Simulation summary

formula  symmetry  system  method  remark  surface energy σ [J m-2]
hexagonal MgCuP  P6_3mc  (11-20) surface plane, 7.9 Å film  HSE06  -  0.8
monoclinic Au8Zn2Sn  C2/m  (001) surface plane, 12.8 Å film  PBEsol  -  1.1
cubic Nb2WMo  F-43m  (110) surface plane, 6.8 Å film  PBEsol  -  3.0
tetragonal AgIn5  P4/mmm  (110) surface plane, 9.2 Å film  HISS  doubtful: it includes the strain energy of another functional's geometry  0.5
tetragonal HfTi3C2N2  P4mm  (110) surface plane, 4.4 Å film  HISS  doubtful: it includes the strain energy of another functional's geometry  1.7
CeCoSb2  P4/nmm  (101) surface, 7.8 Å film  PBEsol  -  0.9
monoclinic MoNiB2  P2_1/m  (110) surface plane, 11.6 Å film  r2SCAN  -  2.7
CsCl-type LaTl  -  (110) surface plane, 5.5 Å film  LDA  doubtful: it includes the strain energy of another functional's geometry  0.9
monoclinic PdAg4Sn  C2/m  (110) surface plane, 7.6 Å film  r2SCAN  -  0.9
tetragonal Ti2VIr3  P4/mmm  (101) surface plane, 11.0 Å film  PBEsol  -  2.6
BaScAuS3  P21/m  (010) surface, 9.8 Å film  N12  doubtful: it includes the strain energy of another functional's geometry  0.3
rhombohedral Ti2GaC  R3m  (11-20) surface plane, 7.6 Å film  r2SCAN+SOC  doubtful: it includes the strain energy of another functional's geometry  2.4
Rh8Ni  I4/mmm  (110) surface, 5.6 Å film  HSE06  doubtful: it includes the strain energy of another functional's geometry  2.4
orthorhombic HfPdSb  Pnma  (010) surface plane, 8.7 Å film  PBEsol  -  1.3
tetragonal Y3ScAg2  P4/mmm  (110) surface plane, 5.0 Å film  PBEsol  -  1.0
HfNbSn  I4/mmm  (001) surface, 22.7 Å film  rev-vdW-DF2  doubtful: it includes the strain energy of another functional's geometry  1.3
rock-salt SrS  Fm-3m  (110) surface, 10.6 Å film  rVV10  doubtful: it includes the strain energy of another functional's geometry  1.0
tetragonal RbSrSb  P4/nmm  (100) surface plane, 14.0 Å film  PET-OMat-S+D3(BJ) (machine-learned potential)  -  0.5
rhombohedral Sn2AsTe  R3m  (11-20) surface plane, 6.1 Å film  r2SCAN+rVV10  doubtful: it includes the strain energy of another functional's geometry  0.5
tetragonal Mg5AgSn4  P4/mmm  (110) surface plane, 9.4 Å film  WC  doubtful: it includes the strain energy of another functional's geometry  0.6
trigonal CoPtNi2Si5  P3m1  (11-20) surface plane, 7.5 Å film  MACE-MPA-0 (machine-learned potential)  -  1.5
hexagonal VMoSi  P-62m  (10-10) surface plane, 23.0 Å film  LDA  doubtful: it includes the strain energy of another functional's geometry  3.0
hexagonal CaCuIn  P-62m  (10-10) surface plane, 12.7 Å film  r2SCAN  -  0.9
RbMgBi  P4/nmm  (100) surface, 4.9 Å film  r2SCAN  -  0.3
cubic TmHg  Pm-3m  (110) surface plane, 5.2 Å film  PBEsol  -  0.9
orthorhombic SrAu2SnS4  I222  (010) surface plane, 7.6 Å film  PBEsol  -  0.3
Sc5SnBi4  I4/m  (110) surface, 6.6 Å film  r2SCAN+SOC  doubtful: it includes the strain energy of another functional's geometry  0.8
ReB2-type WB2  P63/mmc  (10-10) surface, 7.6 Å film  PBEsol  -  3.5
orthorhombic TaMoSi  Pnma  (001) surface plane, 8.0 Å film  SevenNet-l3i5 (machine-learned potential)  -  2.1
tetragonal Hf2Au3  I4/mmm  (110) surface plane, 9.8 Å film  PET-OMat-S (machine-learned potential)  -  1.3
orthorhombic WNi2  Immm  (110) surface plane, 4.2 Å film  HISS  doubtful: it includes the strain energy of another functional's geometry  2.7
trigonal GaBP2  P3m1  (11-20) surface plane, 3.5 Å film  LDA  doubtful: it includes the strain energy of another functional's geometry  0.6